| compound | space group | theory | remark | mixing energy relative to Cu2InGaO4 and Li2InGaO4 in the P-3m1 structure [meV atom⁻¹] |
|---|---|---|---|---|
| CuGaInLiO4 | P3m1, #156 | r²SCAN | doubtful: it includes the strain energy of another functional's geometry | -0.218 |